DFT results

Compound	Space group	System	measured	Method	Remark	Result
ScFeAl	Amm2	-	-	GGA-PBE	-	largest on-site spin moment 1.900 μ_B
ordered W0.5Mo0.5S0.75Se1.25	Cm	-	-	optB88-vdW	doubtful	CBM effective mass 0.61 mₑ
ordered ZnGa0.5Al1.5O4	Cm	-	-	GGA-PBE	-	calculated band gap 2.2 eV
LiInSn2O6	Pmm2	(001) plane strained biaxially by -1%	-	MACE-MPA-0+D3(BJ) (machine-learned potential)	-	strain energy per atom 1.787 meV/atom; average of the two in-plane principal stresses (tension taken as positive) -2.082 GPa
HfSe2	P-3m1	lattice parameters set to HfS2 values	-	PBE+D3(BJ)	-	average nearest-neighbor distance ⟨d_NN⟩ 2.628 Å; average Se-site bond length (3 nearest neighbors) 2.628 Å
Y3Sc2InN6	P2/m	-	-	GGA-PBEsol	-	lowest zone-center optical phonon frequency (negative if imaginary) 91.38 1/cm
CsCl-type MnHg	-	-	ordered moment 3.7 μB (powder, for Mn, neutron diffraction)	PW91	-	D(E) averaged from about 0.4 eV below to about 0.4 eV above E_F 0.565 states/eV per atom; largest on-site spin moment 4.158 μ_B
LaSc	P4/mmm	(001) plane strained biaxially by +2%	-	LDA	-	volume 28 Å³ per atom